Calculated properties

diffusion of the interstitial O along the Σ5 (310)[001] symmetric tilt grain boundary in θ-CuAl2
functional: RPBE
remark: not checked against measurements
defect segregation energy with respect to bulk CuAl2 (negative = bound): -0.16 eV